First-principles data

formula; space group; case; functional; remark; result
C13H11BrO2S; P-1; -; HSE06; -; "computed min. direct gap 4.04 eV; computed energy gap including spin-orbit interaction 4.04 eV"
MgHfIrAl; F-43m; 193Ir Mössbauer spectrum; r2SCAN; -; "chemical isomer shift of Ir relative to iridium metal 0.88 mm/s; nuclear quadrupole splitting of Ir 0.00 mm/s"
orthorhombic YSe2; Immm, No. 71; -; r2SCAN+rVV10; -; "Y 4d orbital occupancy per atom 1.8; Se 4p orbital occupancy per atom 4.5; DOS-weighted average of E − E_VBM over occupied Se 4p states -2.55 eV"
C6H10CdCl4N2; P21/c; -; r2SCAN; -; r2SCAN-calculated gap in the absence of spin-orbit effects 4.20 eV
Li2Sr4Al2Ta2ON8; P21/c; -; r2SCAN; -; "energy above the convex hull 4 meV per atom; cohesive energy 5.44 eV/atom; calculated density 5.35 g/cm^3; formation energy per atom including spin-orbit coupling -1.517 eV/atom"
rhombohedral SrRhCuIn; R3m, No. 160; -; r2SCAN; metallic, and in good metals electrons carry most of the heat; "ratio of bulk to shear moduli (K/G) 2.65; longitudinal sound velocity v_L 3.70 km/s; transverse wave speed c_T 1.85 km/s; mean acoustic wave velocity 2.08 km/s; characteristic Debye temperature Θ 216 K; glass limit of κ_lat 0.50 W/m-K"
monoclinic C12H11N3O; P21, No. 4; -; r2SCAN with spin–orbit coupling; -; "energy separation of the spin-split valence bands 0.00 meV; magnitude of the conduction-band spin splitting 0.00 meV"
triclinic Mn4Fe3Ga2; P-1, No. 2; -; r2SCAN; -; "stiffness coefficient c11 209 GPa; stiffness coefficient c12 31.8 GPa; stiffness coefficient c13 63.1 GPa; stiffness coefficient c22 229 GPa; stiffness coefficient c23 48.6 GPa; stiffness coefficient c33 215 GPa"